## B6N5P [Cm], -2% biaxial strain in the (010) plane
r2SCAN+D3(BJ)-ATM results
hole effective mass (harmonic mean over directions): 0.348 mₑ
energy relative to the unstrained structure: 15.21 meV per atom
mean in-plane normal stress in the tension-positive convention: -18.65 GPa

## ordered Hf0.25Zr0.75O2 [C222], +1.5% biaxial strain in the (100) plane
DFT (LDA) results
static dielectric constant: 14.0

## InGa2Al3N6 [Cm]
DFT-PBEsol results
formation energy from the elements: -0.96 eV per atom

## Zn2PBr, sheet
r2SCAN+D3(BJ) results
remark: doubtful
EA: 3.67 eV

## ordered Ta0.4Nb0.6N [P-6m2], -0.75% biaxial strain in the (0001) plane
DFT-PBE results
lattice strain Δd/d_0 of the (0001) planes: 0.267 %

## In2Ga5P7 [R3m], +1.5% biaxial strain in the (0001) plane, other dimensions held
PET-OMat-S (machine-learned potential) results
energy relative to the unstrained structure: 5.078 meV per atom
mean in-plane normal stress in the tension-positive convention: 2.338 GPa

## YScIn2N4 [P2/m]
PET-OMat-S (machine-learned potential) results
formation energy from the elements: -0.78 eV per atom

## TiTaMo2 [P4/mmm], on the lattice of TiTaRu2
DFT-PBE results
remark: without LO-TO splitting
highest optical phonon frequency at Γ: 308 cm-1